First-principles data

[r2SCAN+rVV10//rev-vdW-DF2] surface-bound HI on aluminum-terminated RuAl(100) (remark: the same calculation in rev-vdW-DF2 missed its lab check on binding energies): harmonic free energy of adsorption at 10 Pa (200 °C) = 0.70 eV, harmonic free energy of adsorption at 10 Pa (300 °C) = 0.91 eV, harmonic free energy of adsorption at 10 Pa (400 °C) = 1.12 eV
[optB88-vdW//rev-vdW-DF2] SiH4 adsorbed on Si-terminated ZrSi2(021) (axes c < a < b) (remark: the same calculation in rev-vdW-DF2 missed its lab check on binding energies): harmonic free energy of adsorption at 10 Pa (200 °C) = 0.69 eV, harmonic free energy of adsorption at 10 Pa (300 °C) = 0.89 eV, harmonic free energy of adsorption at 10 Pa (400 °C) = 1.10 eV
[rev-vdW-DF2] SiCl2 on the (111) surface of rhodium (remark: this method missed its lab check on binding energies): harmonic free energy of adsorption at 10 Pa (200 °C) = -2.11 eV, harmonic free energy of adsorption at 10 Pa (300 °C) = -1.85 eV, harmonic free energy of adsorption at 10 Pa (400 °C) = -1.60 eV
[r2SCAN+rVV10//rev-vdW-DF2] MoOF3 on the (110) surface of molybdenum (remark: the same calculation in rev-vdW-DF2 missed its lab check on binding energies): harmonic free energy of adsorption at 10 Pa (200 °C) = -3.03 eV, harmonic free energy of adsorption at 10 Pa (300 °C) = -2.72 eV, harmonic free energy of adsorption at 10 Pa (400 °C) = -2.42 eV
[rev-vdW-DF2] Al(iPr-amd)Cl2* on the mixed Al/Ni termination of NiAl(110), iPr-amd: N,N'-diisopropylacetamidinate (remark: this method missed its lab check on binding energies): harmonic free energy of adsorption at 10 Pa (200 °C) = 0.43 eV, harmonic free energy of adsorption at 10 Pa (300 °C) = 0.75 eV, harmonic free energy of adsorption at 10 Pa (400 °C) = 1.08 eV
[optB88-vdW//rev-vdW-DF2] PF3/PtSi(011), Si-terminated, axes b < a < c (remark: the same calculation in rev-vdW-DF2 missed its lab check on binding energies): harmonic free energy of adsorption at 10 Pa (200 °C) = 0.82 eV, harmonic free energy of adsorption at 10 Pa (300 °C) = 1.07 eV, harmonic free energy of adsorption at 10 Pa (400 °C) = 1.32 eV
[rev-vdW-DF2] Zn(Me-amd)(C2H5) adsorbed on Ni(111), Me-amd: N,N'-dimethylacetamidinate (remark: this method missed its lab check on binding energies; some starts fell apart, so it may be short-lived): harmonic free energy of adsorption at 10 Pa (200 °C) = -0.89 eV, harmonic free energy of adsorption at 10 Pa (300 °C) = -0.55 eV, harmonic free energy of adsorption at 10 Pa (400 °C) = -0.21 eV
[optB88-vdW//rev-vdW-DF2] IrH(PF3)4 adsorbed on Si-terminated IrSi(011) (axes b < a < c) (remark: the same calculation in rev-vdW-DF2 missed its lab check on binding energies): harmonic free energy of adsorption at 10 Pa (200 °C) = 0.35 eV, harmonic free energy of adsorption at 10 Pa (300 °C) = 0.66 eV, harmonic free energy of adsorption at 10 Pa (400 °C) = 0.96 eV
[optB88-vdW//rev-vdW-DF2] surface-bound SiH3N(CH3)2 on silicon-terminated Mo5Si3(110) (remark: the same calculation in rev-vdW-DF2 missed its lab check on binding energies; some starts fell apart, so it may be short-lived): harmonic free energy of adsorption at 10 Pa (200 °C) = -0.10 eV, harmonic free energy of adsorption at 10 Pa (300 °C) = 0.17 eV, harmonic free energy of adsorption at 10 Pa (400 °C) = 0.43 eV
[RPBE//rev-vdW-DF2] AlH(CH3)I adsorbed on the Al-terminated θ-CuAl2(001) surface (remark: the same calculation in rev-vdW-DF2 missed its lab check on binding energies): harmonic free energy of adsorption at 10 Pa (200 °C) = 0.11 eV, harmonic free energy of adsorption at 10 Pa (300 °C) = 0.38 eV, harmonic free energy of adsorption at 10 Pa (400 °C) = 0.65 eV
[optB88-vdW//rev-vdW-DF2] SiI3OC(CH3)(CHC(CH3)(O)) adsorbed on Co/Si-terminated CoSi(100) (remark: the same calculation in rev-vdW-DF2 missed its lab check on binding energies; a lower, chelated state may have been missed): harmonic free energy of adsorption at 10 Pa (200 °C) = -1.25 eV, harmonic free energy of adsorption at 10 Pa (300 °C) = -0.92 eV, harmonic free energy of adsorption at 10 Pa (400 °C) = -0.59 eV
[optB88-vdW//rev-vdW-DF2] SiH2I2 adsorbed on Mo/Si-terminated tetragonal MoSi2(110) (remark: the same calculation in rev-vdW-DF2 missed its lab check on binding energies): harmonic free energy of adsorption at 10 Pa (200 °C) = -1.42 eV, harmonic free energy of adsorption at 10 Pa (300 °C) = -1.16 eV, harmonic free energy of adsorption at 10 Pa (400 °C) = -0.90 eV